Calculated properties

Al-site Si (Si_{Al}) in La5Ag4Al (space group No. 123) (sublattice concentration 1/4) was studied in r²SCAN, where its a equals 3.788 Å, its c equals 19.22 Å, its average of the 8 shortest interatomic distances from the doping site equals 3.194 Å and its relative change in volume per atom equals -0.584 %. Within HSE06, the (110) surface of La2NiSn4 (space group Amm2) (4.8 Å film) is found to have a D(E) averaged from about 0.2 eV below to about 0.2 eV above E_F of 0.428 states/eV per atom. Pd-site Sn (Sn_{Pd}) in PdCuGaO4 (space group No. 74) (sublattice concentration 1/4) was studied in r2SCAN+rVV10, where its calculated energy gap between occupied and unoccupied states equals 0.150 eV. Sb-site Ga (Ga_{Sb}) in cubic Ti3Sb (with 12.5% gallium) was studied in LDA, where its D(E) averaged from about 0.4 eV below to about 0.4 eV above E_F equals 1.511 states/eV per atom.